F2 H1 Li3 (space group C2/c, no. 15) / PET-OMAD-S (machine-learned potential) / shear modulus (Hill average): 54.45 GPa / Young's modulus (Hill average): 124.1 GPa / highest zone-centre vibration of the computed cell: 1054 cm⁻¹ / energy of mixing from LiF and LiH in the Fm-3m structure: 13.74 meV/atom / Poisson's ratio (Hill average): 0.139 / longitudinal speed of sound in a polycrystal: 7.934 km/s
Sr2Sb2O2S3 (space group C2/m), +2.4% biaxial strain in the (001) plane, other dimensions held / DFT (PBEsol) (remark: without LO-TO splitting) / highest zone-center phonon frequency: 614 cm⁻¹
As1 Cd1 Cl6 Tl1 (space group P312, no. 149) / MACE-MPA-0 (machine-learned potential) / shear modulus (Hill average): 5.53 GPa / Young's modulus (Hill average): 14.81 GPa / elastic constant C11: 31.02 GPa / elastic constant C12: 15.75 GPa / elastic constant C13: 10.10 GPa / elastic constant C33: 15.63 GPa
YCu3Ge (space group P4mm) / DFT (PBEsol) / density of states within about 0.2 eV of the Fermi level: 0.487 states/eV per atom / shear modulus (Hill average): 48.62 GPa / Young's modulus (Hill average): 127.8 GPa / elastic constant C11: 184.5 GPa / elastic constant C12: 51.31 GPa / elastic constant C13: 97.51 GPa
LiLaS2 (space group I41/amd) / DFT (PBEsol) / lowest optical phonon at the zone centre (negative if imaginary): 57.31 cm⁻¹ / mean electronic relative permittivity: 6.056 / long-wavelength refractive index (mean over directions): 2.461 / birefringence (extraordinary less ordinary index): -0.042
Mg2HfO4 (space group C2/m) / HSE06 hybrid DFT / theoretical band gap: 5.6 eV
intermetallic NiAu (space group P4/nmm, no. 129), pressure: 6 GPa / PET-OMat-S (machine-learned potential) (remark: without LO-TO splitting) / highest zone-center phonon frequency: 248 cm⁻¹
As1 Cs1 F6 K1 (space group P3m1, no. 156) / HSE06 hybrid DFT / elastic constant C33: 10.05 GPa / elastic constant C44: 6.31 GPa / Poisson's ratio (Hill average): 0.262 / longitudinal speed of sound in a polycrystal: 2.426 km/s / transverse speed of sound in a polycrystal: 1.378 km/s / elastic Debye temperature: 169.6 K